We ran r2SCAN+D3(BJ) on Cs3NaAu2AsP (Pm, monoclinic) (remark: doubtful: it includes the strain energy of another functional's geometry) and found that its E_f is -0.52 eV per atom. We ran DFT-HSE06 on BeCu2SnTe4 (I-42m, tetragonal) and found that its E_f is -0.31 eV per atom.